Calculated properties

Q: What does r2SCAN+rVV10 give for C2/c LuNbO4(110) on I4/mmm SrO2(001)?
A: The work of interfacial separation is 0.896 J m-2, the shortest film–substrate distance is 2.13 Å and the interfacial dipole is -0.0374 eV.

Task: estimate the r2SCAN+rVV10 result for Sc6CuSn2 (space group P-62m, #189).
Answer: E_f -0.50 eV atom⁻¹

Q: What does r2SCAN+rVV10 give for MgO(100) on BaZnO2(01-12)?
A: The work of interfacial separation is 0.835 J m-2, the shortest film–substrate distance is 2.00 Å and the interfacial dipole is -0.0244 eV.

Q: What does r2SCAN+rVV10 give for LiBr(110) on SnWO4(010)?
A: The work of interfacial separation is 0.254 J m-2, the shortest film–substrate distance is 2.95 Å and the interfacial dipole is 0.359 eV.

Q: What does r2SCAN+rVV10 with HSE06 band edges give for 1L ZrNCl supported on TiC(100) (remark: this method failed a lab check: a barrier's change between two contacts, against spectra)?
A: The barrier height Φ_Bn is 0.213 eV and the barrier height Φ_Bp is 2.67 eV.

Q: What does r2SCAN+rVV10 give for monoclinic HfO2(111) on LaSeF(10-10)?
A: The work of interfacial separation is 1.00 J m-2, the shortest film–substrate distance is 2.02 Å and the interfacial dipole is 0.234 eV.

Q: What does HSE06 with spin–orbit coupling give for an AlAsSb (62.5% Sb)/HgZnTe (31.25% Hg) heterostructure, coherently strained to (110)-oriented ZnTe (remark: this method failed a lab check: barrier for electrons)?
A: The electron barrier from AlAs0.375Sb0.625 into Hg0.3125Zn0.6875Te is -0.262 eV.

Q: What does r2SCAN+rVV10 give for Pt(100) on YInO3(10-10)?
A: The shortest film–substrate distance is 2.05 Å and the interfacial dipole is 1.84 eV.

Task: estimate the DFT-PBEsol result for the (111) surface plane of Cr5B6 (space group Cmmm, #65) (non-spin-polarized).
Answer: surface formation energy 2.87 J m-2

Q: What does HSE06 with spin–orbit coupling give for a Hg0.625Zn0.375S0.8125Te0.1875/Zn0.0625Cd0.625Mg0.3125S heterostructure, coherently strained to (001)-oriented Zn0.0625Cd0.9375S?
A: The electron barrier from Hg0.625Zn0.375S0.8125Te0.1875 into Zn0.0625Cd0.625Mg0.3125S is 0.870 eV, the hole barrier from Hg0.625Zn0.375S0.8125Te0.1875 into Zn0.0625Cd0.625Mg0.3125S is 0.968 eV, the computed bandgap of Hg0.625Zn0.375S0.8125Te0.1875 is 0.883 eV and the computed bandgap of Zn0.0625Cd0.625Mg0.3125S is 2.72 eV.

Q: What does r2SCAN+rVV10 give for Bi(01-12) on ZnSb2O6(100) (remark: this method failed a lab check: work of separation)?
A: The work of interfacial separation is 0.692 J m-2.

Q: What does r2SCAN+rVV10 with HSE06 band edges give for Pt(111) deposited on CaNb2O4(010) (remark: this method failed a lab check: a barrier's change between two metals on one substrate)?
A: The barrier height Φ_Bn is 2.07 eV and the barrier height Φ_Bp is 0.0212 eV.

Q: What does r2SCAN+rVV10 give for MoSe2(0001) on Sr4As2O(001)?
A: The work of interfacial separation is 0.495 J m-2, the shortest film–substrate distance is 3.15 Å and the interfacial dipole is 1.01 eV.

Task: estimate the r2SCAN+rVV10 with HSE06 band edges result for a vertical WSSe/WS2 heterostructure of monolayers.
Answer: electron barrier from WS2 into WSSe 0.466 eV

Q: What does DFT (r2SCAN) give for the CdSe(0001)/Cd interface?
A: The interface energy per unit area is 0.325 J m-2.

Q: What does DFT (r2SCAN) give for TaV5C4 (space group C2/m, #12)?
A: The computed E_g is 0.00 eV.